Q: What does ωB97M-V/SMD//B3LYP-D4 give for Si-Ge bond breaking by HF2⁻(aq) in SiGe modeled as a SiH(OH)2-GeH3 cluster (extra explicit waters: 3, etchant: 1 M, mechanism: associative) (remark: this method missed its lab check; the change with temperature is unreliable; ωB97M-V's barriers for Ge and SiGe are far above those from measured etch rates)?
A: The Gibbs energy barrier at 80 °C (largest rise from the reactants or any minimum reached first) is 56.1 kJ/mol and the log10 of the Eyring rate per bond in s⁻¹ (80 °C, 1 mol/L of etchant) is 4.6.

Q: What does r2SCAN ΔSCF on r2SCAN+rVV10 geometries give for an Al atom (bonded to Cl, and to 3 Cu of the surface) of intact adsorbed AlCl on adsorbate-free Cu (111) facet (adsorbate coverage of 1.14 per nm²) (remark: its lab check passed, but had no case like this; its calibration, in a metal, may not carry over)?
A: The core-level Al 2p3/2 binding energy (from the Fermi level, calibrated to one measured line) is 73.28 eV.

Task: estimate the RPBE//rev-vdW-DF2 result for the reaction Ir(MeCp)(chd)* → Ir(MeCp)* + chd* on Ir(111) (chd: 1,3-cyclohexadiene) (remark: the path may rise further; only an estimate, as no saddle converged; the reactant is unbound in this method, so this means little).
Answer: activation barrier from the adsorbed reactant 1.62 eV

Q: What does LDA on rescaled PBEsol geometries give for the (501) facet of molybdenum (Mo) [Im-3m, #229] (unreconstructed (100) vicinal) (remark: not checked against measurements)?
A: The work function is 4.16 eV.
Experimentally, Mo (Im-3m) has a work function of 4.36 eV.

Task: estimate the r2SCAN+rVV10 result for XeF2 adsorbed on bare monoclinic ZrO2(-111) (coverage 0.75 per nm², reacted: split into Xe (on Zr) and 2 × F (on Zr), 2 Xe-F bonds opened) (remark: not checked against measurements; other products may be lower).
Answer: reactive adsorption energy from the gas (negative if exothermic) -2.93 eV

Q: What does r2SCAN-D4//ωB97X-D3(BJ) give for the gas-phase ion-pair formation e⁻ + MoCpH(CO) → MoH(CO)⁺ + Cp⁻ + e⁻ (remark: not checked against measurements)?
A: The thermochemical threshold energy at 0 K is 9.33 eV.

Q: What does ωB97M-V//ωB97X-D3(BJ) give for the gas-phase dissociation TiCl2(NMe2)2 → TiCl2(NMe2) + NMe2 (remark: not checked against measurements)?
A: The bond dissociation energy at 0 K is 2.97 eV.

Task: estimate the DFT-r2SCAN result for polar orthorhombic (Pca21) Hf0.5Zr0.5O2 with Te on 12.5% of the cation sites (stress-free, one quasi-random Hf14Zr14Te4O64 cell, uniform polarization reversal with oxygen crossing the cation planes, through Pbcm) (remark: not checked against measurements).
Answer: switching barrier 173.4 meV per formula unit, energy of the reversed state relative to the start, with the dopants left in place -0.6 meV per formula unit and spontaneous polarization (half the charge switched along c) 76.1 μC/cm²

Q: What does PBE0-D3(BJ)//ωB97X-D3(BJ) give for the SiF(OH)⁺ + O + 2e⁻ channel in electron ionization of gaseous SiOF(OH) (remark: not checked against measurements)?
A: The thermochemical threshold energy at 0 K is 15.10 eV.

Q: What does DFT-r2SCAN give for a Ga atom (bonded to 4 O; 2.38 Å from the defect) at interstitial H (charge +1; as a hydroxyl; nearest metals Zn at 2.2 Å, Zn at 2.4 Å, Ga at 2.4 Å, Zn at 2.5 Å and Zn at 2.5 Å) in amorphous oxide with a metal composition of In:Ga:Zn = 1:3:2 (remark: such values missed their lab check; a learned potential made the glass)?
A: The quadrupole coupling C_Q of ⁷¹Ga is 21.9 MHz and the field-gradient asymmetry η is 0.48.

Q: What does r2SCAN+rVV10 give for anatase TiO2 with 5 Ge for Ti in 8 formula units (one quasi-random cell, stress-free, space group P2, the ideal anatase cell's axes a ≤ b) (remark: not checked against measurements)?
A: The lattice constant a is 3.724 Å, the lattice constant b is 3.724 Å, the lattice constant c is 9.286 Å, the volume per formula unit is 32.20 Å³ and the largest deviation of a cell angle from 90° is 0.1 degrees.

Task: estimate the r2SCAN-D4//ωB97X-D3(BJ) result for gaseous GeCl(OH) (name: chloro(hydroxo)germanium) (remark: not checked against measurements).
Answer: vertical ionization energy 10.42 eV, adiabatic ionization energy 9.83 eV, vertical electron affinity 0.59 eV, adiabatic electron affinity 0.87 eV and anion vertical detachment energy 1.05 eV